Simulation summary

[PBEsol] OH-terminated α-cristobalite SiO2(101) with 4.9 single Si-OH groups per nm², band of the Si-O stretch of OH bonded to Si (the higher in wavenumber of 2 such; one mode per cell) at the reacting site after the step O-Ru(C5H5)(CO)2* + H2O → O-Ru(OH)(CO)2* + CpH (earlier: RuCpEt(CO)2 binds at O-H and loses Et as C2H6), lateral cell size 1.6 nm² (remark: the product may have lower forms): mean length of the bonds involved in the stretch = 1.623 Å
[rev-vdW-DF2] otherwise H-passivated (110) surface of Si, band of the Si-H stretch of SiH bonded to Ge and two Si (one mode per cell) at the reacting site after the step PH3(g) → PH2* + H* (at two bonded surface atoms (bare Ge and bare Ge)), lateral cell size 1.3 nm² (remark: the product may have lower forms): mean length of the bonds involved in the stretch = 1.507 Å
[PBEsol] β-Si3N4(0001) surface terminated with 6.0 NH2 and 6.0 NH per nm², band of the Si-N stretch of NH2 bonded to Hf and Si (one mode per cell) at the reacting site after the step N-H* + Hf(NEtMe)4 → N-Hf(NEtMe)3* + HNEtMe, lateral cell size 1.5 nm² (remark: the product may have lower forms): mean length of the bonds involved in the stretch = 1.764 Å